1. Cs1 F6 Tl2 Y1 (space group R-3, #148): r2SCAN conduction-band effective mass 0.63 m₀